ωB97X-D3(BJ) run on the transition state of the gas-phase abstraction Ti(CH3)Cl3 + OH → Ti(CH2)Cl3 + H2O, doublet path finished: breaking C–H bond length = 1.21 Å, Mayer bond index of the breaking C···H bond = 0.64, d(O–H) of the forming bond = 1.33 Å, Mayer bond order of the incipient O···H bond = 0.35
r2SCAN+rVV10//rev-vdW-DF2 run on elementary step Co(CH₃C(O)CHC(CH₂)O)(acac)2* -> Co(acac)2* + CH₃C(O)CHC(CH₂)O* over Co(0001), acac: acetylacetonate (remark: the same calculation in rev-vdW-DF2 missed its lab check; its magnetic state may differ from rev-vdW-DF2's; close to its periodic image, so may depend on the cell's size; only an estimate, as no saddle converged) finished: barrier height from the adsorbed reactant to the transition state = 1.75 eV
rev-vdW-DF2 run on reaction AlH(N(CH3)2)* → Al(N(CH3)2)* + H* on Al-terminated D023-ZrAl3(110) (remark: this method missed its lab check) finished: barrier height from the adsorbed reactant to the transition state = 0.66 eV
RPBE on r2SCAN geometries run on molybdenum disilicide [#139], magnesium-on-silicon substitution (MgSi), chemical potentials bounded by the elemental phases or spontaneous vacancy formation, competing compounds not considered (remark: not checked against measurements; may not be converged with the cell's size) finished: dissolution energy of Mg from bulk Mg (Mo-rich) = 0.57 eV, dissolution energy of Mg from bulk Mg (Si-rich) = 1.26 eV